Ba2BiIr3O12 (space group #12) by r2SCAN meta-GGA → d ln μ/d ln V of the magnetic moment μ 1.78, K 99.7 GPa
FeVO4 (iron orthovanadate) (space group #2) by r2SCAN+U+rVV10 → effective mass of electrons 8.30 m_e
EuAgAs (space group #194) by r2SCAN meta-GGA (remark: metallic, and in good metals electrons carry most of the heat) → bulk-to-shear modulus ratio 1.69, speed of sound (longitudinal) 3.66 km s⁻¹, transverse speed of sound 2.10 km s⁻¹, Debye velocity 2.34 km s⁻¹, Θ_D 242 K, κ_ph,min 0.53 W/m-K
In3SiF7 (space group #8) by r2SCAN+rVV10 → indium 5s occupation number per atom 1.7, mean energy of the filled indium 5s states measured from the valence band edge -1.94 eV, indium 5p occupation number per atom 0.6, mean energy of the filled indium 5p states measured from the valence band edge -3.86 eV, silicon 3p occupation number per atom 0.7, mean energy of the filled silicon 3p states measured from the valence band edge -7.58 eV
CuCrP2S6 (copper chromium thiophosphate) (space group #14) by r2SCAN+rVV10 → Cu-site V_zz 6.16 ×10²¹ V/m², electric field gradient asymmetry η at the copper nucleus 0.05, unsigned quadrupole coupling constant (QCC) of Cu 32.8 MHz, highest nuclear quadrupole resonance frequency of copper 16.4 MHz, Cr-site V_zz -1.02 ×10²¹ V/m², electric field gradient asymmetry η at the chromium nucleus 0.92
Cs2ZnOs(CN)6 (space group #225) by r2SCAN meta-GGA → cesium 5p occupation number per atom 6.0, mean energy of the filled cesium 5p states measured from the valence band edge -7.79 eV, zinc 3d occupation number per atom 9.9, mean energy of the filled zinc 3d states measured from the valence band edge -4.52 eV, osmium 5d occupation number per atom 6.7, mean energy of the filled osmium 5d states measured from the valence band edge -2.45 eV
NiPd3Al4 (space group #123) by r2SCAN meta-GGA → nickel 3d occupation number per atom 9.0, band center ε_3d − E_F of occupied Ni states -2.25 eV, palladium 4d occupation number per atom 9.4, band center ε_4d − E_F of occupied Pd states -4.19 eV, aluminum 3p occupation number per atom 2.2, band center ε_3p − E_F of occupied Al states -4.40 eV
GaTaO4 (space group Pna21) by r2SCAN meta-GGA → average volume per atom 10.7 A^3/atom